Calculated properties

(111) Ta3Al3C surface (Fd-3m) by r²SCAN (remark: on the Al side of (111), O next to Al and Ta, H to Ta) -> Ea(H2O* dissociation, r2SCAN) 0.33 eV, adsorption energy ΔE_ads of H2O dissociated into neighboring fragments, calculated with r2SCAN -3.23 eV, transition-state energy ETS for dissociative adsorption of H2O (r²SCAN) -0.48 eV